Calculated properties

Calculations on tetragonal MoAl2O6 (P42/mnm) with DFT (r2SCAN) yield a crystal density of 4.73 g/cm3, a decomposition energy (negative if stable) of 60 meV atom⁻¹ and a cohesive energy of the solid of 6.03 eV/atom.
Calculations on tetragonal VTbO4 (I41/a) with DFT (r2SCAN) yield a crystal density of 6.37 g/cm3 and a decomposition energy (negative if stable) of 22 meV atom⁻¹.
Calculations on spinel Rh2MnO4 with r2SCAN+U yield a crystal density of 6.70 g/cm3 and a decomposition energy (negative if stable) of -15 meV atom⁻¹.
With r2SCAN+U+rVV10, we obtain for monoclinic CuAs2O6 (C2/m) a crystal density of 5.83 g/cm3 and a decomposition energy (negative if stable) of -39 meV atom⁻¹.